{"formula": "3R delafossite CuYO₂", "case": "-2% strain applied along the [112̄0] axis", "xc": "r2SCAN+D3(BJ)", "remark": "without LO-TO splitting", "top optical phonon [cm⁻¹]": 689}